compound & case & theory & r(Cl-Al) at the TS, bond formed [Å] & r(C-F) at the TS, bond formed [Å] & C-Cl separation at the saddle point (bond broken in the reaction) [Å] & F-Al separation at the saddle point (bond broken in the reaction) [Å] & lower bound on the imaginary frequency of the transition state [cm⁻¹] \\
\hline
(01$\bar{1}$2) face of α-AlF$_{3}$ after addition of one AlF$_{3}$ formula unit & ligand transfer F* + CCl4 → Cl* + CFCl3, which hands Cl to the added Al atom (originally bonded to 5 F), 1.92 nm² cell & r2SCAN+rVV10 & 2.31 & 3.61 & 2.22 & 1.64 & 77 \\